Simulation summary

formula & case & theory & remark & result \\
\hline
single gas-phase pair of neutral Re atoms & lowest electronic state found, relative to the separated-atom limit & scalar-relativistic ωB97M-V & not checked against measurements; lacks spin-orbit coupling, which matters here & interaction energy at a separation of 1.8 Å 1.407 eV; interaction energy at a separation of 2 Å -0.755 eV \\
an isolated pair of neutral P and Cs atoms & lowest electronic state found, relative to the separate atoms & scalar-relativistic LDA & not checked against measurements & interaction energy at a separation of 0.25 Å 8582.3 eV; interaction energy at a separation of 0.3 Å 5716.1 eV; interaction energy at a separation of 0.35 Å 3884.5 eV; interaction energy at a separation of 0.4 Å 2718.9 eV; interaction energy at a separation of 0.45 Å 1972.3 eV; interaction energy at a separation of 0.5 Å 1478.4 eV \\
isolated Ba⁰–Bi⁰ atom pair & lowest electronic state found, relative to the separated-atom limit & scalar-relativistic CCSD(T) & not checked against measurements; lacks spin-orbit coupling, which matters here & interaction energy at a separation of 1.2 Å 183.3 eV; interaction energy at a separation of 1.3 Å 127.2 eV; interaction energy at a separation of 1.4 Å 89.40 eV; interaction energy at a separation of 1.5 Å 63.23 eV; interaction energy at a separation of 1.6 Å 44.75 eV; interaction energy at a separation of 1.8 Å 22.26 eV \\
an isolated pair of neutral V and Ga atoms & lowest electronic state found, relative to the separate atoms & scalar-relativistic MP2 & not checked against measurements & interaction energy at a separation of 0.25 Å 7734.9 eV; interaction energy at a separation of 0.3 Å 5009.9 eV; interaction energy at a separation of 0.35 Å 3432.3 eV; interaction energy at a separation of 0.4 Å 2446.8 eV; interaction energy at a separation of 0.45 Å 1701.3 eV; interaction energy at a separation of 0.5 Å 1200.3 eV \\
isolated Br⁰–Xe⁰ atom pair & lowest electronic state found, relative to the separated-atom limit & scalar-relativistic ωB97M-V & not checked against measurements & interaction energy at a separation of 1.3 Å 80.05 eV; interaction energy at a separation of 1.4 Å 55.87 eV; interaction energy at a separation of 1.5 Å 39.12 eV; interaction energy at a separation of 1.6 Å 27.59 eV; interaction energy at a separation of 1.8 Å 13.95 eV; interaction energy at a separation of 2 Å 6.946 eV \\
isolated Si⁰–W⁰ atom pair & lowest electronic state found, relative to the separated-atom limit & scalar-relativistic PBE0 & not checked against measurements & interaction energy at a separation of 0.25 Å 9685.5 eV; interaction energy at a separation of 0.3 Å 6154.6 eV; interaction energy at a separation of 0.35 Å 4116.6 eV; interaction energy at a separation of 0.4 Å 2862.6 eV; interaction energy at a separation of 0.45 Å 2039.1 eV; interaction energy at a separation of 0.5 Å 1470.4 eV \\
isolated F⁰–Al⁰ atom pair & lowest electronic state found, relative to the separated-atom limit & scalar-relativistic ωB97M-V & not checked against measurements & interaction energy at a separation of 0.35 Å 815.6 eV; interaction energy at a separation of 0.4 Å 574.0 eV; interaction energy at a separation of 0.45 Å 415.5 eV; interaction energy at a separation of 0.5 Å 309.3 eV; interaction energy at a separation of 0.6 Å 186.0 eV; interaction energy at a separation of 0.7 Å 122.6 eV \\
an isolated pair of neutral Rb and Rh atoms & lowest electronic state found, relative to the separate atoms & scalar-relativistic r2SCAN & not checked against measurements & interaction energy at a separation of 0.3 Å 10081.5 eV; interaction energy at a separation of 0.35 Å 6804.6 eV; interaction energy at a separation of 0.4 Å 4834.9 eV; interaction energy at a separation of 0.45 Å 3415.3 eV; interaction energy at a separation of 0.5 Å 2443.6 eV; interaction energy at a separation of 0.6 Å 1359.4 eV \\
isolated Zn⁰–Sr⁰ atom pair & lowest electronic state found, relative to the separated-atom limit & scalar-relativistic MP2 & not checked against measurements & interaction energy at a separation of 2.2 Å 3.167 eV; interaction energy at a separation of 2.4 Å 1.985 eV; interaction energy at a separation of 2.6 Å 1.128 eV; interaction energy at a separation of 2.8 Å 0.608 eV; interaction energy at a separation of 3 Å 0.300 eV; interaction energy at a separation of 3.25 Å 0.095 eV \\
isolated H⁰–Ga⁰ atom pair & lowest electronic state found, relative to the separated-atom limit & scalar-relativistic LDA & not checked against measurements & interaction energy at a separation of 0.6 Å 39.48 eV; interaction energy at a separation of 0.7 Å 23.29 eV; interaction energy at a separation of 0.8 Å 13.36 eV; interaction energy at a separation of 0.9 Å 7.068 eV; interaction energy at a separation of 1 Å 3.039 eV; interaction energy at a separation of 1.1 Å 0.467 eV \\
isolated Ta⁰–Tl⁰ atom pair & lowest electronic state found, relative to the separated-atom limit & scalar-relativistic r2SCAN & not checked against measurements; lacks spin-orbit coupling, which matters here & interaction energy at a separation of 1.2 Å 137.3 eV; interaction energy at a separation of 1.3 Å 90.44 eV; interaction energy at a separation of 1.4 Å 60.05 eV; interaction energy at a separation of 1.5 Å 39.99 eV; interaction energy at a separation of 1.6 Å 26.59 eV; interaction energy at a separation of 1.8 Å 11.47 eV \\
isolated Cr⁰–I⁰ atom pair & lowest electronic state found, relative to the separated-atom limit & scalar-relativistic PBE0 & not checked against measurements & interaction energy at a separation of 1.3 Å 49.95 eV; interaction energy at a separation of 1.4 Å 33.18 eV; interaction energy at a separation of 1.5 Å 21.67 eV; interaction energy at a separation of 1.6 Å 13.69 eV; interaction energy at a separation of 1.8 Å 4.316 eV; interaction energy at a separation of 2 Å -0.104 eV \\
isolated N⁰–Sb⁰ atom pair & lowest electronic state found, relative to the separated-atom limit & scalar-relativistic LDA & not checked against measurements & interaction energy at a separation of 1 Å 60.22 eV; interaction energy at a separation of 1.1 Å 35.51 eV; interaction energy at a separation of 1.2 Å 19.14 eV; interaction energy at a separation of 1.3 Å 8.616 eV; interaction energy at a separation of 1.4 Å 2.093 eV; interaction energy at a separation of 1.5 Å -1.767 eV \\
single gas-phase pair of neutral Mg atoms & lowest electronic state found, relative to the separated-atom limit & scalar-relativistic Hartree-Fock & not checked against measurements & interaction energy at a separation of 1.4 Å 12.79 eV; interaction energy at a separation of 1.5 Å 10.24 eV; interaction energy at a separation of 1.6 Å 8.270 eV; interaction energy at a separation of 1.8 Å 5.405 eV; interaction energy at a separation of 2 Å 3.534 eV; interaction energy at a separation of 2.2 Å 2.377 eV \\
isolated S⁰–Lu⁰ atom pair & lowest electronic state found, relative to the separated-atom limit & scalar-relativistic r2SCAN & not checked against measurements & interaction energy at a separation of 0.25 Å 10557.1 eV; interaction energy at a separation of 0.3 Å 6697.2 eV; interaction energy at a separation of 0.35 Å 4470.9 eV; interaction energy at a separation of 0.4 Å 3100.7 eV; interaction energy at a separation of 0.45 Å 2199.1 eV; interaction energy at a separation of 0.5 Å 1578.9 eV \\
isolated Zn⁰–Tl⁰ atom pair & lowest electronic state found, relative to the separated-atom limit & scalar-relativistic CCSD(T) & not checked against measurements; lacks spin-orbit coupling, which matters here & interaction energy at a separation of 1.1 Å 130.7 eV; interaction energy at a separation of 1.2 Å 83.16 eV; interaction energy at a separation of 1.3 Å 53.50 eV; interaction energy at a separation of 1.4 Å 34.85 eV; interaction energy at a separation of 1.5 Å 22.76 eV; interaction energy at a separation of 1.6 Å 14.88 eV \\
isolated Ti⁰–Sr⁰ atom pair & lowest electronic state found, relative to the separated-atom limit & scalar-relativistic r2SCAN & not checked against measurements & interaction energy at a separation of 0.6 Å 836.1 eV; interaction energy at a separation of 0.7 Å 511.6 eV; interaction energy at a separation of 0.8 Å 319.1 eV \\
an isolated pair of neutral Cs and Hf atoms & lowest electronic state found, relative to the separate atoms & scalar-relativistic Hartree-Fock & not checked against measurements; lacks spin-orbit coupling, which matters here & interaction energy at a separation of 1.2 Å 146.8 eV; interaction energy at a separation of 1.3 Å 101.4 eV; interaction energy at a separation of 1.4 Å 70.74 eV; interaction energy at a separation of 1.5 Å 50.10 eV; interaction energy at a separation of 1.6 Å 35.88 eV; interaction energy at a separation of 1.8 Å 18.71 eV \\
isolated Tc⁰–In⁰ atom pair & lowest electronic state found, relative to the separated-atom limit & scalar-relativistic MP2 & not checked against measurements & interaction energy at a separation of 1.5 Å 28.18 eV; interaction energy at a separation of 1.6 Å 19.27 eV; interaction energy at a separation of 1.8 Å 7.345 eV; interaction energy at a separation of 2 Å 2.261 eV; interaction energy at a separation of 2.2 Å 0.339 eV; interaction energy at a separation of 2.4 Å -0.494 eV \\
an isolated pair of neutral V atoms & lowest electronic state found, relative to the separate atoms & scalar-relativistic r2SCAN & not checked against measurements & interaction energy at a separation of 0.5 Å 999.0 eV; interaction energy at a separation of 0.6 Å 526.3 eV; interaction energy at a separation of 0.7 Å 280.0 eV \\
isolated Ge⁰–Nb⁰ atom pair & lowest electronic state found, relative to the separated-atom limit & scalar-relativistic PBE0 & not checked against measurements & interaction energy at a separation of 1.3 Å 40.27 eV; interaction energy at a separation of 1.4 Å 25.52 eV; interaction energy at a separation of 1.5 Å 15.85 eV; interaction energy at a separation of 1.6 Å 9.403 eV; interaction energy at a separation of 1.8 Å 1.940 eV; interaction energy at a separation of 2 Å -1.102 eV \\
isolated Kr⁰–Pb⁰ atom pair & lowest electronic state found, relative to the separated-atom limit & scalar-relativistic LDA & not checked against measurements; lacks spin-orbit coupling, which matters here & interaction energy at a separation of 1.8 Å 12.24 eV; interaction energy at a separation of 2 Å 5.648 eV; interaction energy at a separation of 2.2 Å 2.416 eV; interaction energy at a separation of 2.4 Å 0.860 eV; interaction energy at a separation of 2.6 Å 0.149 eV; interaction energy at a separation of 2.8 Å -0.141 eV \\
isolated Na⁰–Ca⁰ atom pair & lowest electronic state found, relative to the separated-atom limit & scalar-relativistic MP2 & not checked against measurements & interaction energy at a separation of 2.6 Å 0.912 eV; interaction energy at a separation of 2.8 Å 0.510 eV; interaction energy at a separation of 3 Å 0.256 eV; interaction energy at a separation of 3.25 Å 0.086 eV \\
isolated Fe⁰–W⁰ atom pair & lowest electronic state found, relative to the separated-atom limit & scalar-relativistic PBE0 & not checked against measurements & interaction energy at a separation of 0.3 Å 10521.3 eV; interaction energy at a separation of 0.35 Å 6969.8 eV; interaction energy at a separation of 0.4 Å 4708.3 eV; interaction energy at a separation of 0.45 Å 3272.2 eV; interaction energy at a separation of 0.5 Å 2338.8 eV; interaction energy at a separation of 0.6 Å 1257.8 eV \\